| Crystal | Symmetry | Functional | Result | lab value |
|---|---|---|---|---|
| O6Sn2Zr | P-31m | DFT (r2SCAN) | ρ 6.41 g/cm³; E_compound − E_competing phases 99 meV/atom; cohesive energy 5.64 eV/atom | - |
| C49-titanium disilicide | - | DFT (r2SCAN) | ρ 4.07 g/cm³; E_compound − E_competing phases -16 meV/atom; cohesive energy 5.22 eV/atom; DOS at EF 0.24 per eV per atom | density = 3.9 g/cm³ (C49) |
| barium hexagallate (BaGa12O19) | P63mc | DFT (r2SCAN) | ρ 6.32 g/cm³; E_compound − E_competing phases 0 meV/atom; cohesive energy 4.99 eV/atom | - |
| fcc La | Fm-3m | DFT (r2SCAN) | ρ 6.25 g/cm³; cohesive energy 3.92 eV/atom; DOS at EF 1.967 per eV per atom | density = 6.15 g/cm³ (fcc, 293 K); La (P63/mmc): cohesive energy = 431 kJ/mol (atomisation enthalpy) |
| O12Tm6W | R-3 | r2SCAN+rVV10 | ρ 9.58 g/cm³; E_compound − E_competing phases -16 meV/atom | - |
| InO27Sr26 | Fm-3m | r2SCAN0 | ρ 5.15 g/cm³; E_compound − E_competing phases 35 meV/atom | - |
| HfZr5N3 | Cmmm | DFT (r2SCAN) | ρ 7.80 g/cm³; E_compound − E_competing phases 2 meV/atom; cohesive energy 6.84 eV/atom; DOS at EF 0.42 per eV per atom | - |
| Lu4O9Sr3 | R3 | r2SCAN+rVV10 | ρ 7.57 g/cm³; E_compound − E_competing phases 64 meV/atom; cohesive energy 6.67 eV/atom | - |
| AlSbTeZn | Pmm2 | r2SCAN+rVV10 | ρ 4.94 g/cm³; E_compound − E_competing phases 45 meV/atom; cohesive energy 3.01 eV/atom | - |
| Al2SnI8 | C2/m | r2SCAN+rVV10 | ρ 4.25 g/cm³; E_compound − E_competing phases 11 meV/atom; cohesive energy 2.74 eV/atom | - |
| Al3BC | P63/mmc | DFT (r2SCAN) | ρ 2.86 g/cm³; E_compound − E_competing phases 7 meV/atom; cohesive energy 5.11 eV/atom | - |
| DyNiZn | P-62m | DFT (r2SCAN) | ρ 9.14 g/cm³; E_compound − E_competing phases 1 meV/atom; DOS at EF 0.70 per eV per atom | - |